Compound & Symmetry & Functional & Result \\
\hline
BaCaNiF6 & P-31c, trigonal & r²SCAN+U & Pugh's ratio B/G 3.00; longitudinal elastic wave velocity (vl) 4.77 km/s; transverse speed of sound 2.29 km/s; Debye sound velocity vD 2.58 km/s; θD 300 K; κph,min 0.79 W/(m·K) \\
ErRuSi & Pnma & r²SCAN & ωp 3.06 eV; vF,rms 2.89 ×10⁵ m/s; electrical resistivity times electron MFP 16.5 ×10⁻¹⁶ Ω m²; lowest Drude plasma frequency 2.13 eV; plasma frequency along the direction where it is highest 3.83 eV; ρλ along the most favorable axis 11.6 ×10⁻¹⁶ Ω m² \\
KY3Ag2Se6 & C2/m & r²SCAN+rVV10 & theoretical VBM–CBM gap 1.94 eV \\
ordered Rb1.5Na0.5AgH3 & P-3m1, trigonal & r²SCAN & conduction-band density-of-states effective mass 1.2 m₀; effective density of states in the conduction band at room temperature 3.2e+19 per cm³; energy offset of the second conduction band from the first 1.58 eV; effective mass of holes 1.6 m₀; hole density-of-states effective mass 6.4 m₀; effective density of states for holes at room temperature 4.1e+20 per cm³ \\
TaNiRuCu & Pmmm, orthorhombic & r²SCAN & elastic modulus c11 342 GPa; elastic modulus c12 238 GPa; elastic modulus c13 183 GPa; elastic modulus c22 349 GPa; elastic modulus c23 156 GPa; elastic modulus c33 336 GPa \\
C6H6MnO6S & Pnma & HSE06 & theoretical VBM–CBM gap 3.03 eV \\
HfNiIrAl & F-43m, cubic & r²SCAN & volume per atom 14.9 A^3/atom \\
Ba2Pt4CuSb3 & P-4m2, tetragonal & r²SCAN & DOS at the Fermi level 0.42 per eV per atom \\
Hf2FeCoRh2Al2 & P-4m2, tetragonal & r²SCAN & n(Rh 4d) per atom summed over filled states 8.3; Rh 4d-band center vs. EF (occupied states) -3.51 eV; n(Al 3p) per atom summed over filled states 2.4; Al 3p-band center vs. EF (occupied states) -3.54 eV \\
KTlZnCl4 & P2_1/m, monoclinic & r²SCAN+rVV10 & EFG tensor eigenvalue Vzz for Zn -1.19 ×10²¹ V/m²; Zn-site field-gradient asymmetry parameter 0.04; Zn quadrupolar coupling constant CQ (absolute value) 3.51 MHz; highest ν_NQR(Zn) 1.05 MHz \\
Sc4Bi3Te & Cmmm, orthorhombic & r²SCAN+rVV10 & volume per atom 26.4 A^3/atom \\
Cs3MnH6 & Fm-3m, cubic & r²SCAN & avg. Bader charge (Cs) 0.76 e; avg. Bader charge (Mn) 1.20 e; avg. Bader charge (H) -0.58 e \\
SmPuSbI2 & P3m1, trigonal & r²SCAN+rVV10 & total magnetic moment without the 4f contribution 5.71 μB per formula unit; non-4f contribution to the magnetisation 0.37 T; percentage spin polarisation at EF without 4f moments 48 \\
Mn3NiRh4 & Pmmm, orthorhombic & r²SCAN & lightness in the CIE L*a*b* color space 83; CIELAB a* -1; b* (CIELAB color) -2; C* value in CIELAB color space 2 \\
Lu2PoS2 & Immm, orthorhombic & r²SCAN+rVV10 & ΔE(VB1–VB2) 0.50 eV \\
CaPt4In & F-43m, cubic & r²SCAN & spectral reflectance R(λ) at 450 nm 69 %; spectral reflectance R(λ) at 550 nm 59 %; spectral reflectance R(λ) at 633 nm 57 %; spectral reflectance R(λ) at 650 nm 56 % \\
YMgCo4 & F-43m, cubic & r²SCAN & shortest Co–Co bond length 2.48 Å; shortest Mg–Co bond length 2.91 Å; shortest Y–Co bond length 2.91 Å \\
Na4Ga3Ge3O12(BH4) sodalite & - & HSE06 & theoretical minimum vertical gap between the valence and conduction bands 5.57 eV; theoretical energy gap including spin-orbit interaction 5.57 eV \\
ThMn2Ge2 & I4/mmm, tetragonal & r²SCAN & DOS at the Fermi level 0.26 per eV per atom \\
Mg4Pd3Ag & R-3m, rhombohedral & r²SCAN & Im ε_inter at ħω = 0.5 eV 37; Im ε_inter at ħω = 0.75 eV 9.6; Im ε_inter at ħω = 1 eV 4.1; Im ε_inter at ħω = 1.25 eV 2.5; Im ε_inter at ħω = 1.5 eV 1.9; Im ε_inter at ħω = 2 eV 3.3 \\
SrCa3Pt & C2, monoclinic & r²SCAN & ρλ along the worst axis 37.6 ×10⁻¹⁶ Ω m² \\
Pd7SnSe2 & I4/mmm & r²SCAN & absorption cross section per unit volume of a small sphere in water from 400 to 700 nm 22 μm²/μm³; absorption cross section per unit volume of a small sphere in water from 700 to 1350 nm 5.4 μm²/μm³ \\
La2PtAg3 & Pmm2, orthorhombic & r²SCAN & Im ε_inter at ħω = 3 eV 9.0; Im ε_inter at ħω = 5 eV 5.8 \\
MgTiNi4 & F-43m, cubic & r²SCAN & shear modulus μ 82.4 GPa; elastic modulus (E) 213 GPa; Poisson ratio 0.29; ρ_calc 6.87 g/cc; hydrostatic bulk modulus 173 GPa; elastic anisotropy (universal index) 0.31 \\